Simulation summary

According to LDA on r2SCAN+rVV10 geometries, a shorted capacitor of polar (Pca21) Hf0.5Zr0.5O2 (001) between Si-ended CoSi2(001) electrodes (8 cation planes thick, ordered alloy, fluorite-type CoSi2 strained to fit the film, abrupt single-domain model, polarization counted from cubic fluorite, with 1/2 O removed for each outermost cation at its top interface, polarized away from the top interface) (remark: not checked against measurements; the electrode is strained by up to 5.1%) has a change in conduction band offset at the top electrode relative to the stoichiometric interface of 0.22 eV.

At the PBEsol on rescaled r2SCAN geometries level, Cl$_\text{i}$ in Mo$_3$Si (Pm$\bar{3}$n) (at 1 bar Cl$_2$, assuming no compound formation) (remark: not checked against measurements) shows a log₁₀ solubility of Cl (Cl/host atomic ratio) at 100 °C of -101.9, a log₁₀ solubility of Cl (Cl/host atomic ratio) at 400 °C of -58.5 and a log₁₀ solubility of Cl (Cl/host atomic ratio) at 800 °C of -38.3.

According to optB86b-vdW, a single HfS$_2$ sheet placed on a single polar sheet of CuGaP$_2$Se$_6$ ((√3×√3)R30° on (1×1), polar layer strained to fit, with HfS$_2$ on its Cu-free face and its dipole pointing away from that face) (remark: not checked against measurements; rough, as the gap is nearly or fully closed; the polarity is only the starting one, as the polar layer doesn't keep both) has an electrostatic potential difference (top vacuum minus bottom vacuum) of -0.237 V.

At the r2SCAN on r2SCAN+rVV10 geometries level, intact adsorbed WF6 on β-Si3N4(10-10) with 4.5 NH2 and 4.5 NH per nm² (coverage 0.76 per nm²) (remark: a bond of the surface opens) shows a ΔVL on adsorption with respect to the adsorbate-free substrate of 1.29 eV.

At the r2SCAN meta-GGA level, an O atom (bonded to 1 In and 3 Zn; 3.72 Å from the defect) at interstitial H (charge -1; as H on metal; nearest metals Zn at 1.7 Å, In at 1.9 Å, Zn at 2.9 Å, Zn at 3.4 Å and Ga at 3.5 Å) in amorphous In-Ga-Zn-O (In:Ga:Zn = 2:1:3) (remark: not checked against measurements; a learned potential made the glass; usually not the lowest form at this charge; includes a lasting rearrangement of the glass; without the cell's charged background, about 0.2 eV higher per unit of positive charge; with the core hole its sign may differ) shows an O 1s XPS binding energy shift (initial-state approximation) referenced to the mean of all O sites in the defect-free film of 0.19 eV and a defect-induced initial-state shift in the O 1s binding energy of the same atom of 0.13 eV.

At the RPBE level, a single Y adatom on Co(0001) (remark: the same calculation in r2SCAN+rVV10 missed its lab check on metal adatoms) shows an E$_{ads}$ (vs. isolated atom, negative = bound) of -4.576 eV.

According to G0W0@ωB97X-D3(BJ)//ωB97X-D3(BJ), gaseous Mo(allyl)(CO) (name: (allyl)(carbonyl)molybdenum) (remark: not checked against measurements; a ground state's spin is unsure) has a binding energy of the occupied level numbered 13 from the HOMO, degenerate sets counted once of 17.0 eV, a binding energy of the occupied level numbered 14 from the HOMO, degenerate sets counted once of 18.5 eV, a binding energy of the occupied level numbered 15 from the HOMO, degenerate sets counted once of 21.3 eV, a binding energy of the occupied level numbered 16 from the HOMO, degenerate sets counted once of 24.7 eV and a binding energy of the occupied level numbered 17 from the HOMO, degenerate sets counted once of 32.1 eV.

According to r2SCAN+rVV10, Ruddlesden-Popper Sr$_5$Ti$_4$O$_{13}$ in which La occupies 1 of the Sr sites and Al occupies 1 of the Ti sites in each 2-formula-unit cell (lowest in energy of the arrangements tried, cell shape and volume relaxed, space group C2) (remark: not checked against measurements) has a fraction of O character at the top of the valence band of 0.97 and a Ti character of the CBM of 0.95.

According to LC-ωPBE-D3(BJ)/SMD//B3LYP-D4, the aqueous cleavage of the Si-Si bond of Si(OH)3-SiH2BH3⁻ (a cluster model of boron-doped silicon) by water (model with 3 extra explicit waters, reacting associatively in pure water) (remark: this method missed its lab check) has a ΔG of the reactant complex vs. separated reactants (25 °C) of 12.3 kJ mol⁻¹, a G(TS1) − ΣG(isolated reactants) at 25 °C (Si–O bond formation and 2 H transfers) of 109.3 kJ mol⁻¹, a Gibbs free energy of the intermediate (adduct) relative to the separated reactants at 25 °C of 107.5 kJ mol⁻¹, a ΔG‡ measured from the separated reactants at 25 °C (TS2: Si–Si scission and H transfer) of 172.3 kJ mol⁻¹ and a product-complex free energy at 25 °C, referenced to the free reactants of -87.2 kJ mol⁻¹.

At the HSE06-D3(BJ)//r2SCAN+rVV10 level, the etch step (*Ge)Ge(OH)3 + H2O(g) + NH3(g) → *GeH + Ge(OH)4(g) + NH3(g) (H2O breaking the last Ge-Ge back bond, with NH3 as the proton's relay; once the site has reacted with 2 H2O) on H-covered Ge(110) with one adatom bound to each topmost Ge (A$_{cell}$ = 1.36 nm²) (remark: not checked against measurements; may include the relief of strain in an etched pit) shows a ΣE(isolated products) − ΣE(isolated reactants) of -0.65 eV, an energy of the adsorbed products relative to the separated reactants of -1.26 eV and a desorption energy E$_{des}$ of both gas-phase products of 0.61 eV.

At the LAK on r2SCAN geometries level, an O atom (neighbours Zn at 1.87 Å (which has 3 O), Zn at 1.95 Å (3 O), Zn at 1.98 Å (4 O); 3.16 Å from the defect) at an O vacancy with one H 2.0 Å away (charge 0; as H on metal; the missing O was bonded to 4 Zn; the metals nearest to the vacant site are Zn at 1.9 Å, Zn at 1.9 Å, Zn at 2.3 Å, Zn at 2.4 Å and Zn at 3.4 Å) in In-Zn-O in the amorphous phase (In:Zn at. ratio 1:5) (remark: not checked against measurements; a learned potential made the glass; it may ionize in a larger cell; this form is never the stable one in HSE06) shows an A$_{iso}$(¹⁷O) of -71.8 MHz, an oxygen-17 principal hyperfine parameter A of smallest magnitude of -60.6 MHz, a ¹⁷O hyperfine coupling A$_{yy}$ (intermediate-magnitude principal value) of -61.0 MHz and a ¹⁷O hyperfine principal value (largest in magnitude) of -93.8 MHz.

According to LAK with a full core hole on r2SCAN geometries, an O atom (neighbours Ga at 1.81 Å (which has 4 O), Zn at 1.91 Å (4 O), Zn at 1.93 Å (4 O); 3.76 Å from the defect) at an O vacancy (charge 0; the missing O was bonded to 2 Ga and 1 Zn; nearest metals Ga at 1.6 Å, Ga at 1.6 Å, Zn at 2.9 Å, Zn at 3.4 Å and Zn at 3.4 Å) in Ga-Zn-O in the amorphous phase (Ga:Zn at. ratio 1:2) (broadened by 1 eV, energy scale aligned to the experimental peak of ZnO) (remark: such values missed their lab check; a learned potential made the glass; includes a lasting rearrangement of the glass) has a X-ray absorption onset E$_{onset}$ at the O K edge (0.25 Mb criterion) of 532.23 eV, a centre of gravity of the oxygen K-edge X-ray absorption spectrum over 528–548 eV of 538.56 eV, an energy of the 1st of 3 peaks in the oxygen K-edge X-ray absorption spectrum of 533.6 eV, a position of the 2nd of 3 oxygen K-edge absorption peaks of 535.5 eV and an energy of the 3rd of 3 absorption maxima at the oxygen K edge of 543.5 eV.

According to spin-polarized r2SCAN+rVV10 on geometries relaxed without spin, a short-circuited RuAl(110)/Hf$_{0.5}$Zr$_{0.5}$O$_2$(001)/RuAl(110) capacitor with a ferroelectric Pca2_1 film (8 cation planes thick, ordered alloy, CsCl-type RuAl strained to fit the film, abrupt single-domain model, polarization counted from cubic fluorite, with 1/2 O removed and 1/2 F added for each outermost cation at its top interface, polarized toward the top interface) (remark: not checked against measurements; includes any change in the interface's reconstruction) has an energy change from the stoichiometric interface (relative to O2 and F2 at 0 K, uncorrected) of -0.25 eV per O replaced.

According to r2SCAN on r2SCAN+rVV10 geometries, the adsorbed product of the step Hf(NMe2)3* → Hf(NMe2)2* + NMe2* (earlier: Hf(NMe2)4 dissociates at its bond to NMe2) on bare a-InGaZnO$_4$ surface (surface coverage 0.86 nm⁻²) (remark: one small patch, and a learned potential made the glass; the product may have lower forms) has a ΔVL on adsorption with respect to the adsorbate-free substrate of -1.08 eV.

At the rev-vdW-DF2 level, *HCOOH → *HCOO + *H on CH$_2$CHCH$_2$*-precovered Ir(211), 1.8 CH$_2$CHCH$_2$* nm⁻² (slab cell with a surface area of 1.09 nm²) (remark: this method missed its lab check on clean surfaces' barriers; the barrier may be too low, as DFT didn't follow the whole path; any barrier to entering the layer is left out) shows a transition-state level on the energy profile, with the gas-phase reactant as zero of -0.82 eV.

According to r2SCAN+rVV10, a free-standing (100) film of 6 cation layers cut from antipolar orthorhombic (Pbca) Hf0.5Zr0.5O2 (indexed on a 10.0 × 5.2 × 5.1 Å cell, Hf and Zr in alternate planes, with 1 HF taken up on each face per 27 Å² cell) (remark: not checked against measurements) has a ⟨q$_{Bader}$⟩ of cations in cation layer 1 (surface layer = 1, average of both faces) of 2.65 e, a ⟨q$_{Bader}$⟩ of cations in cation layer 2 (surface layer = 1, average of both faces) of 2.66 e and a ⟨q$_{Bader}$⟩ of cations in cation layer 3 (surface layer = 1, average of both faces) of 2.67 e.